Computed values

MgCaF$_{4}$ (No. 15) was studied in r2SCAN, where its magnetic moment equals 0.0 μB per atom.
K2CuAs (Cmcm) was studied in HSEsol, where its calculated least direct gap equals 1.98 eV, its calculated band gap with spin-orbit coupling equals 1.83 eV, its density equals 3.30 g/cm³ and its energy above competing phases equals -25 meV/atom.